First-principles data

Formula & Space group & Method & Volume [Å³ per atom] \\
\hline
monoclinic ZrTa$_{2}$B$_{7}$ & C2/m & r²SCAN & 9.7 \\